Simulation summary

ωB97X-D3(BJ) predicts that the gas-phase ligand-exchange reaction Ta(CH3)3Cl2 + BH3 → TaH(CH3)3Cl + BH2Cl has a reaction entropy at 298 K and 1 bar of 21.2 J/(mol K) and a zero-point contribution to the reaction enthalpy of 2.4 kJ/mol. ωB97X-D3(BJ) gives the gas-phase oxidative addition Mo(CH2CHCH2)Cp(CO) + SiH4 → MoH(CH2CHCH2)(SiH3)Cp(CO) (remark: the bond is only partly broken in the product) a reaction entropy at 298 K and 1 bar of -165.4 J/(mol K) and a zero-point contribution to the reaction enthalpy of 14.7 kJ/mol. ωB97X-D3(BJ) gives the oxidative addition CuCl(g) + HCl(g) → CuHCl2(g) (remark: a species has a lower, rearranged form; a species is a high-lying triplet, not what would really form) a reaction entropy at 298 K and 1 bar of -98.1 J/(mol K) and a zero-point contribution to the reaction enthalpy of -6.8 kJ/mol. ωB97X-D3(BJ) predicts that the gas-phase oxygen transfer PtCl2(CO) + N2O → PtOCl2(CO) + N2 has a reaction entropy at 298 K and 1 bar of 9.9 J/(mol K) and a zero-point contribution to the reaction enthalpy of -9.0 kJ/mol.